## Ti2Ni2Ir2ZnAl (P-4m2)
r²SCAN results
mean Bader charge (Ti): 1.50 e
mean Bader charge (Ni): -0.49 e
mean Bader charge (Ir): -2.09 e
mean Bader charge (Zn): 0.22 e
mean Bader charge (Al): 1.92 e

## AuNbSe2 (P6_3/mmc)
r²SCAN results
mean Bader charge (Au): 0.06 e
mean Bader charge (Nb): 1.36 e
mean Bader charge (Se): -0.71 e

## Fr3AuSi4 (Pmmn)
r²SCAN results
mean Bader charge (Fr): 0.74 e
mean Bader charge (Au): -0.96 e
mean Bader charge (Si): -0.31 e

## K4BaF6 (R-3c)
r²SCAN results
mean Bader charge (K): 0.89 e
mean Bader charge (Ba): 1.64 e
mean Bader charge (F): -0.87 e

## Pt6ZnAl (P4/mmm)
r²SCAN results
mean Bader charge (Pt): -0.50 e
mean Bader charge (Zn): 0.79 e
mean Bader charge (Al): 2.21 e

## Sr2NiH4 (Pmmn)
r²SCAN results
mean Bader charge (Sr): 1.43 e
mean Bader charge (Ni): -0.44 e
mean Bader charge (H): -0.60 e

## Cs4Co3F10 (P-1)
r2SCAN+U results
mean Bader charge (Cs): 0.92 e
mean Bader charge (Co): 1.51 e
mean Bader charge (F): -0.82 e

## Li3Bi2PuSe6 (C2/m)
r²SCAN results
mean Bader charge (Li): 0.91 e
mean Bader charge (Bi): 1.17 e
mean Bader charge (Pu): 1.74 e
mean Bader charge (Se): -1.14 e